compound & symmetry & case & functional & remark & ionization energy [eV] \\
\hline
NbAlO$_{4}$ & C2/c & (010) surface plane, thickness t = 5.0 Å & PBEsol & - & 6.8 \\
SiSn & I213 & (001) surface, 7.1 Å film, hydrogen-capped & r2SCAN+SOC & - & 4.3 \\
AlGaN$_{2}$ & Pna2$_{1}$ & (010) surface plane, thickness t = 15.7 Å & HSE06 & - & 6.6 \\
In$_{2}$NAs & Pmc2$_{1}$ & (110) surface plane, thickness t = 6.7 Å & BEEF-vdW & - & 5.3 \\
Pb$_{4}$Se$_{3}$Te & P2$_{1}$/m & (100) surface plane, thickness t = 10.1 Å & SCAN & doubtful: the cells may differ in a second way, such as a distortion that only some of them made, so their differences needn't come from the stated change & 4.7 \\
GaIn$_{2}$Sc$_{2}$N$_{5}$ & Immm & (010) surface plane, thickness t = 4.6 Å & r²SCAN & - & 4.3 \\
CdAs2 & P21/c & (001) surface, 4.1 Å film & r²SCAN & - & 5.3 \\
ZrIn$_{2}$Te$_{3}$ & C2/m & (010) surface plane, thickness t = 6.4 Å & r²SCAN & - & 4.5 \\
Pt$_{4}$S$_{2}$Se$_{3}$Te$_{3}$ & - & sheet & r2SCAN+D3(BJ)-ATM & doubtful & 4.5 \\
YHOSe & P2$_{1}$/m & (100) surface plane, thickness t = 15.4 Å & HISS & - & 6.0 \\
NbZrNO$_{3}$ & P2$_{1}$ & (100) surface plane, thickness t = 5.0 Å & r²SCAN & - & 7.2 \\
C$_{3}$NH$_{5}$Br & - & sheet & HSE06 & - & 7.5 \\
SrCF & C2/m & (010) surface, 4.1 Å film & vdW-DF3-opt1 & - & 5.0 \\
LiBaBi & P4/nmm & (100) surface, 12.4 Å film & r²SCAN & - & 3.0 \\
Al$_{2}$Ga$_{2}$AsSb$_{3}$ & Cm & (010) surface plane, thickness t = 6.4 Å & rMS-RPBEl & - & 4.8 \\
In$_{6}$PSb$_{5}$ & C2/m & (110) surface plane, thickness t = 7.9 Å & SG4 & - & 4.2 \\
Cd$_{2}$KF$_{5}$ & Immm & (100) surface plane, thickness t = 8.7 Å & PBEsol & - & 6.8 \\
corundum-type Ga$_{2}$O$_{3}$ & - & (11-20) surface plane, thickness t = 5.0 Å & LDA & - & 7.3 \\
AlInS$_{3}$ & C2/m & sheet, 2L & HSE06+D3 & - & 7.6 \\
Ba2Zn2PAsO & Cm & (010) surface, 8.1 Å film & PBEsol & - & 3.8 \\
ZrP2O6F2 & - & neutral P vacancy in a sheet, 33-atom cell & PBEsol & - & 6.5 \\
Te$_{2}$As$_{2}$S & R-3m & sheet, 2L & HSE12s & - & 5.1 \\
SiC & - & sheet & LDA & - & 5.3 \\
NiY$_{6}$Br$_{10}$ & P-1 & (010) surface plane, thickness t = 8.1 Å & PBEsol & - & 3.9 \\
Sn$_{2}$Ge$_{3}$Se$_{2}$Te$_{3}$ & R3m & (11-20) surface plane, thickness t = 8.3 Å & SCAN & - & 4.9 \\
Lu4Hf3O12 & P-1 & (110) surface, 7.8 Å film & HSE12s & - & 7.3 \\
LaCN$_{2}$F & - & (110) film, ca. 13 Å thick, in the ordered crystal's own setting & r²SCAN & - & 5.5 \\
Al2PAs & Pmn21 & (100) surface, 9.8 Å film & LDA & - & 5.8 \\
Ga$_{3}$AlIn$_{4}$S$_{6}$Se$_{2}$ & - & sheet & PBEsol+D3 & doubtful & 6.1 \\
As$_{2}$Se$_{3}$ & C2/m & sheet, 2L & r2SCAN+D3(BJ) & - & 5.2 \\
ZnCd$_{4}$SeTe$_{4}$ & Cm & (010) surface plane, thickness t = 8.9 Å & PBEsol & - & 5.4 \\
γ-MnO$_{2}$ & C2/m & (001) surface plane, thickness t = 15.0 Å & HISS & not the ground state & 9.3 \\